First-principles data

## Bi3IrS6 [#146]
vdW-DF3-opt2 results
volume: 24 Å³ per atom

## Pd6In2Si [#189]
r²SCAN results
bulk modulus: 144 GPa

## LiCoCl2 [R-3m]
r2SCAN+rVV10 results
net moment: 0.0 μB per atom

## NbFe6Al6 [Immm]
r²SCAN results
net moment: 0.9 μB per atom

## ThOsO4F4 [#216]
HSE06 results
calculated least direct gap: 3.79 eV

## Co3P [Cmcm]
r²SCAN results
volume: 10 Å³ per atom

## CuInGeSe4 [#82]
r2SCAN+rVV10 results
energy of formation: -0.4 eV per atom

## lautite (CuAsS) [Pnma]
PBE results
net moment: 0.0 μB per atom

## gamma-iron(III) oxyhydroxide [#36]
DFT (r2SCAN) results
band gap of the r2SCAN run from which G0W0 starts: 1.31 eV

## K4Ra2SnAs4 [#169]
HSE06 results
calculated least direct gap: 1.09 eV

## 2H-copper(I) chromite
r2SCAN+U results
density: 5.62 g/cm³
energy above competing phases: -52 meV/atom

## KTbS2 [#166]
HSE06 results
remark: 4f levels left out
calculated band gap: 3.1 eV

## TiFeAs [#62]
PBE results
largest atomic moment: 0.50 μB
magnetisation: 0.00 T
size of the spin polarisation at Fermi level: 0.0 %
lead of parallel spins over the best other order: -3 meV per magnetic atom

## PrSF [#129]
HSE06 results
remark: 4f levels left out
calculated band gap: 2.1 eV
experiment: optical gap 2.6 eV (tetragonal, PbFCl type, diffuse reflectance)

## Cr4Ti4N7 [#123]
r²SCAN results
largest atomic moment: 2.46 μB
magnetisation: 0.00 T
size of the spin polarisation at Fermi level: 0.0 %
lead of parallel spins over the best other order: -74 meV per magnetic atom

## La2Mg3N4 [#164]
r²SCAN results
net moment: 0.0 μB per atom